* Ba₂RhPdGa (P4/nmm), (101) facet, 8.5 Å film: r²SCAN mean distance to the nearest neighbour 2.775 Å, distance between the film's outermost nuclei 7.235 Å, shortest distance between two atoms 2.400 Å
* V4Mo3 (R-3m), (0001) surface, 18.6 Å film: r²SCAN mean distance to the nearest neighbour 2.570 Å, distance between the film's outermost nuclei 17.25 Å, shortest distance between two atoms 2.402 Å
* Be2Ru (P63/mmc), (10-10) surface, 7.5 Å film: r²SCAN mean distance to the nearest neighbour 2.230 Å, distance between the film's outermost nuclei 6.367 Å, shortest distance between two atoms 2.033 Å
* Ag₂Al (Cm), (010) facet, 8.7 Å film: r²SCAN mean distance to the nearest neighbour 2.695 Å, distance between the film's outermost nuclei 7.277 Å, shortest distance between two atoms 2.648 Å
* VSn₃S₃Se₅ (Pm), 2D slab, 2 layers: rVV10 mean distance to the nearest neighbour 2.587 Å, height between the outermost atoms 9.512 Å, mean spacing of the layers 6.022 Å
* Mg2Cd2S3Se (Cm), (010) surface, 10.3 Å film: HSE mean distance to the nearest neighbour 2.458 Å, distance between the film's outermost nuclei 8.956 Å, shortest distance between two atoms 2.359 Å
* BaYZn₂Ge₂, (112̄0) surface slab, about 8 Å thick (on the ordered crystal's own axes), with Li for the outermost Zn: GGA-PBEsol mean distance to the nearest neighbour 2.699 Å, height between the outermost atoms 7.331 Å, distance from a replaced site to the nearest atom of the rest of the film 2.506 Å
* ZrMoO₄ (I4₁/amd), (110) facet, 7.0 Å film: HSE mean distance to the nearest neighbour 2.021 Å, distance between the film's outermost nuclei 5.416 Å, shortest distance between two atoms 1.983 Å
* Nb3IrPt2 (P4/mmm), (110) surface, 6.0 Å film: r²SCAN mean distance to the nearest neighbour 2.740 Å, distance between the film's outermost nuclei 4.033 Å, shortest distance between two atoms 2.700 Å
* Ga₈Al₃ (C2/m), (100) facet, 12.8 Å film: r²SCAN (remark: doubtful) mean distance to the nearest neighbour 2.751 Å, shortest distance between two atoms 2.696 Å
* LaRu₂SiAs (I4mm), (100) facet, 8.4 Å film: r²SCAN mean distance to the nearest neighbour 2.489 Å, distance between the film's outermost nuclei 6.673 Å, shortest distance between two atoms 2.300 Å
* CsS3 (P-1), (010) surface, 9.1 Å film: HSE mean distance to the nearest neighbour 2.418 Å, distance between the film's outermost nuclei 7.217 Å, shortest distance between two atoms 2.017 Å